Within SevenNet-0 (machine-learned potential), monoclinic CsVCl6 (space group C2/m) is found to have a softest optical mode frequency at q = 0 (negative if unstable) of 32.65 cm^-1.

Within rSCAN, trigonal VNb2TiN4 (space group P3m1) (remark: doubtful: the average over energy may be far from the value at the Fermi level itself, and can even change the other way) is found to have an average DOS within approximately ±0.2 eV of the Fermi level of 0.487 states/eV per atom.

monoclinic Ca4Mg2As2BiSb (space group Cm) was studied in PET-OMAD-S+D3(BJ) (machine-learned potential), where its average volume per atom equals 26.0 Å³/atom.

tetragonal Sc2ZrIn (space group P4/mmm) was studied in r²SCAN, where its elastic stiffness c13 equals 65.50 GPa, its elastic stiffness c33 equals 91.96 GPa, its elastic stiffness c44 equals 78.58 GPa, its VRH Poisson's ratio equals 0.251, its speed of sound (longitudinal, polycrystalline) equals 5.058 km/s and its polycrystalline transverse sound velocity equals 2.918 km/s.

MnTiSb2 (space group P-3m1) (on the lattice of MnHfSb2) was studied in AM05, where its magnetic moment per atom equals 1.03 Bohr magnetons per atom.

Within MACE-MPA-0 (machine-learned potential), Pb5SSe2Te2 (space group R-3m) (R-3m order with 14% unlike pairs) is found to have a ΔHf of -0.50 eV per atom.

Within rMS-RPBEl, tetragonal Rb3AlF6 (space group I4/m) (remark: doubtful: it includes the strain energy of another functional's geometry) is found to have a ΔHf of -2.98 eV per atom.

Within r²SCAN, rhombohedral Sb2Te3 (space group R-3c) (-1% strain applied along the [1-100] axis) is found to have a strain energy of -15.79 meV atom⁻¹ and a uniaxial stress (tension positive) of 0.343 GPa.